Calculated properties

Al3In2N5 (space group R-3m), under 5 GPa / PET-OMat-S (machine-learned potential) / mean lattice thermal conductivity at 300 K: 10.53 W/(m K) / lattice thermal conductivity across the c axis at 300 K: 11.95 W/(m K) / lattice thermal conductivity along the c axis at 300 K: 7.675 W/(m K) / mean lattice thermal conductivity at 300 K with a single isotope of each element: 10.54 W/(m K)